When Rh-on-Rh(111) thermal ALD with Rh[MeC(NMe)2](CO)2 and O2 half-cycles (doses: 10 Pa for 2 s then 100 Pa for 10 s, with 5 s purges, Me-amd: N,N'-dimethylacetamidinate) is calculated with a mean-field microkinetic model on RPBE//rev-vdW-DF2 (worse than guessing on published processes) (remark: this model missed its lab check; the model has no sink for the precursor's carbon, so any that stays limits growth; unlimited, CVD-like growth from an endless supply of gas), the net Rh GPC at 100 °C is 1.3 atoms/nm².